{"compound": "Mg3V2O8", "space_group": "R-3m", "system": "O vacancy, site 18h at 0.15 0.85 0.58", "method": "r2SCAN with HSE06 band edges", "remark": "further charges may be stable", "unpaired electron count at charge 0": 2}